{"formula": "HNMe2 adsorbed on dried amorphous SiO2, with strained, exposed Si and 1.4 free OH per nm²", "case": "coverage 0.69 per nm², intact", "xc": "ωB97M-V//r2SCAN+rVV10", "remark": "the same calculation in r2SCAN+rVV10 missed its lab check; one small patch, and a learned potential made the glass; the surface is metastable, as it has a lower form", "energy of adsorption, negative when adsorption is favorable [eV]": -1.99}